First-principles data

Al2PAs (P-4m2) (on the lattice of Ga2PAs) was studied in r2SCAN, where its theoretical smallest direct gap equals 1.781 eV.

Within HSE06@PBE, HfZr3Se8 (I-42m) is found to have a theoretical smallest direct gap of 1.488 eV.

Within HSE06@PBE, HfZrGe2O8 (I-4) (+2% (001) biaxial strain) is found to have a theoretical smallest direct gap of 5.650 eV.

cubic Rb2SiF6 was studied in HSE06@PBE, where its theoretical smallest direct gap equals 9.154 eV.

Within PBE0@PBE, BaAg2SnS4 (I222) (+1% biaxial strain parallel to (001), zero out-of-plane strain) is found to have a theoretical smallest direct gap of 2.822 eV.

Within PBEsol, ordered Cd0.25Mg0.75S (Amm2) is found to have a theoretical smallest direct gap of 2.465 eV.

ordered Sn0.75Si0.25C (P-43m) was studied in PBEsol, where its theoretical smallest direct gap equals 1.754 eV.

Within HSE06@PBE, LaSiGeTaO8 (I-4m2) is found to have a theoretical smallest direct gap of 5.134 eV.